Calculated properties

- baddeleyite (zirconium oxide), Zr-site Ta neighboring Zr-site Ca, charge 0, spin 1/2, about C1 symmetry, nucleus: O with 2 Zr at 2.13 to 2.22 Å and 1 Ca at 2.28 Å, with the most spin: PBEsol on HSE06 geometries (remark: this charge is never the stable one) isotropic ¹⁷O hyperfine coupling a -18.4 MHz, axial ¹⁷O hyperfine coupling b (A∥ = a + 2b) -83.2 MHz, quadrupole coupling eQVzz/h of ¹⁷O -9.58 MHz, net spin on the atom (in its Voronoi cell) 0.575 electrons
- hexagonal gallium(III) nitride, interstitial N neighboring N-site P, q = 0, point group Cs: PBEsol at r2SCAN's lattice bond length N-P (at the defect) 1.633 Å
- clean Ru(0001), band of the rock of CH3 bonded to C (the 3rd highest in wavenumber of 4 such; 2 modes per cell) at the reacting site after the step AlMe2(OiPr) → AlMe(OiPr)* + Me*, lateral cell size 1.0 nm²: r2SCAN+rVV10 (remark: such values missed their lab check in r2SCAN+rVV10; the product may have lower forms) harmonic wavenumber of the band's lowest mode 903 cm-1, harmonic wavenumber of the band's highest mode 928 cm-1
- thermal ALD of Ni on Ni(111) from NiCp2, then NH3, then H2, doses: 10 Pa for 2 s then 100 Pa for 10 s then 100 Pa for 10 s, with 5 s purges: a mean-field microkinetic model on optB88-vdW//rev-vdW-DF2 (worse than guessing on published processes) (remark: this model missed its lab check; the model has no sink for the precursor's carbon, so any that stays limits growth) lowest temperature of the ALD window (scanned from 50 to 400 °C) 275 °C